Simulation summary

Compound & Space group & Functional & Formation energy from the elements [eV atom⁻¹] & lab value \\
\hline
BaMgPF & P4/nmm & r²SCAN & -2.3 & - \\
SrTiNb$_2$N$_5$ & C2/m & r²SCAN & -1.4 & - \\
CuGaGeP3 & P1 & r2SCAN+rVV10 & -0.2 & - \\
PdZrF$_8$ & Pc & r2SCAN+rVV10 & -2.7 & - \\
GaNbO3 & P21/m & r²SCAN & -2.2 & - \\
Co$_2$IrAl$_4$ & I4/mmm & r²SCAN & -0.6 & - \\
cubic BN & - & r²SCAN & -1.3 & formation enthalpy = -266.8 kJ/mol (cubic (c-BN), 298 K, fluorine combustion calorimetry) \\
TbTiVN$_4$ & R3m & r²SCAN & -1.4 & - \\
Cs$_2$Au$_2$Sn & Fdd2 & HSEsol & -0.3 & - \\
ZnAu$_2$SiS$_4$ & I-4 & r²SCAN & -0.4 & - \\
Y$_2$PtZrO$_6$ & C2/m & r2SCANh & -3.2 & - \\
CaMn$_2$GeN$_4$ & P3$_1$21 & r²SCAN & -0.6 & - \\
CaMgCo$_2$N$_2$ & P-4m2 & r²SCAN & -0.5 & - \\
Ba$_2$FeN$_2$ & I4/mmm & r²SCAN & -0.5 & - \\
V3Rh5 & Pbam & r²SCAN & -0.4 & - \\
Sr3SnOSe4 & Immm & r²SCAN & -1.8 & - \\